In experiments on unstrained InP (cubic (-43m), F-43m), the band gap is 1.35 eV. Within DFT (PBE), zinc-blende InP (uniaxial strain ε = +2.4% along [111]) is found to have a calculated direct gap Eg,dir of 0.296 eV.